DFT results

With rev-vdW-DF2//r²SCAN+rVV10, we obtain for the ligand transfer F* + BBr3 → Br* + BFBr2, which hands Br to a top Hf atom (originally bonded to 6 F) on HfF4(100) (1.52 nm² cell) (remark: r2SCAN+rVV10 missed its lab check on barriers; a lower path may exist; a more strongly bound state lies off this path) a maximum energy climb along the path through desorption, from any state to a later one of 0.25 eV.